## BSV2 (P63/mmc)
r²SCAN results
magnetic moment per atom: 0.00 Bohr magnetons per atom

## OsPTi (P4/nmm)
r2SCAN+rVV10 results
magnetic moment per atom: 0.00 Bohr magnetons per atom

## ErPdB4 (I4/mmm)
r²SCAN results
remark: 4f moments left out
magnetic moment per atom: 0.00 Bohr magnetons per atom

## CuO8Re2Tl (P-3m1)
r2SCAN+rVV10 results
magnetic moment per atom: 0.00 Bohr magnetons per atom